Computed values

Formula	Space group	System	Method	Remark	Result
Mo(110) covered by half a monolayer of O in 3-fold hollow sites with (2×1) periodicity	-	band of the in-plane vibration of H bonded to three Mo (the lower in wavenumber of 2 such; one mode per cell) at the reacting site after the step N2H4 → NHNH2* + H* (N2H4 dissociates at a bond to H), simulation cell of 1.1 nm²	rev-vdW-DF2	not checked against measurements; the product may have lower forms	IR intensity per cell with the field normal to the surface 0.7 km/mol
a-Al2O3 (7.2 F/nm²)	-	C atom (bonded to O and 2 C; one of 2 alike) of intact adsorbed hexafluoroacetylacetone (enol), at a coverage of 0.90/nm²	r2SCAN ΔSCF on r2SCAN+rVV10 geometries	not checked against measurements; one small patch, and a learned potential made the glass; the surface is metastable, as it has a lower form	initial-state part of the C 1s shift (relative to C bonded to O and 2 C in gaseous Hhfac, a mean over 2 such atoms) 1.27 eV
gaseous WCp2H2	-	name: bis(cyclopentadienyl)dihydridotungsten	binary-encounter-Bethe (BEB) theory on G0W0 levels//ωB97X-D3(BJ)	not checked against measurements	Maxwellian-averaged ionization rate coefficient at an electron temperature of 2 eV 2.8e-15 m³/s; Maxwellian-averaged ionization rate coefficient at an electron temperature of 3 eV 1.4e-14 m³/s; Maxwellian-averaged ionization rate coefficient at an electron temperature of 5 eV 6.5e-14 m³/s; Maxwellian-averaged ionization rate coefficient at an electron temperature of 10 eV 2.7e-13 m³/s
bare GaAs(110) surface	-	reaction Mg (adatom) + Ga (top layer) → Mg (top layer) + Ga (adatom) (incorporation of an adatom), surface supercell of 1.35 nm²	r2SCAN+rVV10	not checked against measurements	ΔE_inc (negative if favourable) -0.40 eV
V_N near the Si3N4/Si(111) interface	-	a-Si3N4 side, 2.4 Å from interface 1, site with 3 Si nearest neighbors	HSE	one site in one model	net spin magnetic moment in charge state 0 1 Bohr magnetons; shortest Si-Si distance across the vacancy in charge state 0 2.59 angstrom; maximum Hirshfeld spin moment on a single atom (Si), charge state 0 0.47 Bohr magnetons
gaseous CrO2Et2⁺	-	doublet, rearranged, cation of: diethyldioxochromium	ωB97X-D3(BJ)	-	d_min(Cr–O) 1.540 angstrom; d_min(Cr–C) 2.272 angstrom
six-coordinate site of α-AlF3(01-12)	-	reaction Al(C2H5)* + F* + Zn(C2H5)2(g) → Al(C2H5)2* + ZnF(C2H5)(g) at a top Al atom (originally bonded to 6 F), cell area 1.92 nm²	r2SCAN+rVV10	not checked against measurements; a state may be metastable	reaction energy of ligand uptake 2.16 eV
reaction Rh(acac)(cod)* + O* → Rh(CH3C(O)CHC(CH2)O)(cod)* + OH* on Rh(100)	-	acac: acetylacetonate, cod: 1,5-cyclooctadiene	rev-vdW-DF2	this method missed its lab check	activation energy relative to the separately adsorbed reactants 0.96 eV
monoclinic zirconium(IV) oxide	P21/c, monoclinic	Al-Y pair (Al(Zr)–Y(Zr)), charge -1, spin 1/2, about C1 symmetry, nucleus: O with 1 Al at 1.89 Å, 1 Zr at 2.17 Å and 1 Y at 2.57 Å, with the most spin	HSE	this charge is never the stable one	¹⁷O isotropic hyperfine coupling constant -57.0 MHz; anisotropic ¹⁷O hyperfine coupling constant b (A∥ = a + 2b) -89.2 MHz; nuclear quadrupole coupling constant of ¹⁷O -9.61 MHz; quadrupole asymmetry parameter 0.62; ∫(ρ↑ − ρ↓) dV over the atom's Voronoi cell 0.570 electrons; s-orbital spin population in the atom's PAW sphere 0.011 electrons
reaction Ru(EtCp)(dmpd)* → Ru(dmpd)* + (EtCp)* on Ru(10-15) precovered with 5.9 CO per nm²	-	1.69 nm² cell, dmpd: 2,4-dimethylpentadienyl	harmonic transition-state theory on RPBE//rev-vdW-DF2	no saddle was found on the path; may be too fast, as any rise to the separated fragments isn't counted; the reactant is unbound in this method, so this means little	log10 kf(200 °C) in s⁻¹ 13.0; log10 kf(300 °C) in s⁻¹ 13.1; log10 kf(400 °C) in s⁻¹ 13.1
gaseous RuMeCl2	-	name: dichloro(methyl)ruthenium	binary-encounter-Bethe (BEB) theory on G0W0 levels//ωB97X-D3(BJ)	not checked against measurements	Maxwellian-averaged ionization rate coefficient at an electron temperature of 2 eV 3.9e-16 m³/s; Maxwellian-averaged ionization rate coefficient at an electron temperature of 3 eV 3.4e-15 m³/s; Maxwellian-averaged ionization rate coefficient at an electron temperature of 5 eV 2.3e-14 m³/s; Maxwellian-averaged ionization rate coefficient at an electron temperature of 10 eV 1.2e-13 m³/s
titanium(III) nitride	Fm-3m, cubic	open step along [11-2] on the Ti-terminated (111) surface, one-layer unreconstructed step of the (375) vicinal (terraces 7.4 Å), PBEsol second-ranked edge termination at midway chemical potentials, lowest-coordinated Ti has 2 neighbours, stoichiometric, for the 2-fold Ti atom, 2.53 Å neighbour cutoff	GGA-PBEsol	-	outward displacement from the bulk position normal to the vicinal surface -0.19 angstrom; average relative bond-length change Δd/d_bulk -7.2 %; centre of gravity of the occupied d states referenced to the Fermi energy -2.15 eV
β-Si3N4(0001) with 6.0 OH and 6.0 NH per nm²	-	C atom (in C11H24N3Zr; bonded to 3 H and N; one of 6 alike) of reacted ZrCp(NMe2)3 (turned into C11H24N3Zr (with H from the slab, on O)), coverage 0.67 per nm²	HSE06 ΔSCF on r2SCAN+rVV10 geometries	its lab check passed, but had no case like this; the surface is metastable, as it has a lower form; other products may be lower	C 1s core ionization energy (relative to the vacuum level of the surface with no adsorbate, calibrated using one experimental peak) 290.64 eV
zinc-blende aluminium arsenide	-	S-on-As substitution, charge +1, atom: Al with 3 As at 2.44 Å and 1 S at 2.47 Å, 2.5 Å from the defect	r²SCAN	-	Al Bader charge q (ground state) 2.02 e; shift in the QTAIM atomic charge of Al from its value in the defect-free crystal 0.03 e
reaction Ir(EtCp)(cod)* → Ir(cod)* + (EtCp)* on Ir(111) precovered with 3.7 CO per nm²	-	1.61 nm² cell, cod: 1,5-cyclooctadiene	harmonic transition-state theory on rev-vdW-DF2	this method missed its lab check on clean surfaces' barriers; the barrier may be too high, as the path starts above the reactants' lowest state; DFT didn't follow the whole path; may be too fast, as any rise to the separated fragments isn't counted	log10 kf(200 °C) in s⁻¹ 0.7; log10 kf(300 °C) in s⁻¹ 2.9; log10 kf(400 °C) in s⁻¹ 4.4
4H-carborundum	-	Ir in an interstitial position, 4H polytype, charge +2, spin 1/2, about Cs symmetry, nucleus: Si with 4 C at 1.76 to 2.04 Å and 1 Ir at 2.18 Å, 2.18 Å from the atom with the most spin	HSE	this charge is never the stable one; sensitive to the k-mesh; the isotropic part lacks core polarization	²⁹Si isotropic hyperfine coupling constant -5.44 MHz; ²⁹Si dipolar hyperfine coupling T (A∥ = a_iso + 2T) -6.68 MHz
near-interface V_N, Si3N4 on the polar faces of GaN	-	6.0 Å deep in GaN from interface 2, the N-polar (000-1) face of GaN in contact with Si3N4, 4-fold Ga coordinated	HSE	one site in one model; a metastable level; this method missed its lab check	defect transition level (+3/+2) above EV of GaN 0.47 eV; E_CBM(GaN) − ε(+3/+2) 2.74 eV; (+3/+2) charge transition level above the a-Si3N4 VBM 0.23 eV; separation between the amorphous Si3N4 conduction-band edge and the +3/+2 trap level, EC − Et 4.22 eV; defect transition level (+2/+1) above EV of GaN 0.41 eV; E_CBM(GaN) − ε(+2/+1) 2.80 eV
otherwise H-covered Si(001)-2×1	-	band of the antisymmetric deformation of GeH3 bonded to Si (4 modes per cell) at the reacting site after the step Ge2H6(g) → GeH3* + GeH3* (at the two atoms of one dimer (bare Si and bare Si)), 2.4 nm² cell	rev-vdW-DF2	not checked against measurements; the product may have lower forms	IR intensity per cell with the field normal to the surface 3.0 km/mol
amorphous indium gallium zinc oxide with an atomic ratio of In:Ga:Zn = 1:3:6	-	O atom (bonded to 2 Ga and 2 Zn; 3.18 Å from the defect) at an O vacancy (charge 0; the missing O was bonded to 2 Ga and 1 Zn; nearest metals Ga at 1.5 Å, Ga at 1.6 Å, Zn at 2.4 Å, Ga at 3.3 Å and Zn at 3.5 Å)	r²SCAN	not checked against measurements; a learned potential made the glass; with the core hole its sign may differ	initial-state O 1s core-level shift (CLS) from the mean O binding energy in the defect-free film 1.40 eV; ΔEB(O 1s, initial state) with respect to the same site in the defect-free cell 0.25 eV
amorphous Ta2O5 with one added Ag atom	-	midgap Fermi level	HSE06 on r2SCAN geometries	not checked against measurements; a learned potential made the glass	energetically favored charge state 1 e
zinc-blende gallium monophosphide	-	H-H pair (H(i)–H(i)), charge 0, D2d symmetry, local vibrational mode: the highest of 3, mainly a stretch of H-H	r²SCAN	-	KE(H)/KE(mode) for one of the defect's two H atoms 0.50; E_kin(atom)/E_kin(mode) for the other of the two H atoms in the defect 0.50; angle between ⟨100⟩ and the displacement of the other of the two H atoms in the defect 2 degrees
TaB2	P6/mmm	Hf on Ta's site	RPBE on r2SCAN geometries	not checked against measurements	Hf impurity formation energy, referenced to bulk Hf and bulk Ta -1.09 eV
[Bi(NH3)3(H2O)5]³⁺ + NH3 ⇌ [Bi(NH3)4(H2O)4]³⁺ + H2O in water	-	-	PBE0-D3(BJ)/SMD//B3LYP-D4 with no outer waters	the same calculation in ωB97M-V/SMD missed its lab check; the method's mean absolute error on like measurements is 10.0 log units	log10 of the stability constant at 25 °C 4.6
reaction CNH* → NH* + C* on Al-terminated D023-ZrAl3(110)	-	-	optB88-vdW//rev-vdW-DF2	the same calculation in rev-vdW-DF2 missed its lab check	activation energy from the adsorbed reactant 0.47 eV